DFT results

DFT (r2SCAN) run on InAl4NPAs3 (Cm) finished: calculated band gap = 1.1 eV